Calculated properties

ZrCu₂Ga (Fm3̄m) by DFT-PBEsol → formation energy from the elements -0.34 eV atom⁻¹
CaPdN (P42/mmc), on the lattice of CaNiN by DFT (r2SCAN) → mean nearest-neighbour (NN) spacing 2.006 Å, mean distance between the palladium site and the 2 closest atoms 1.762 Å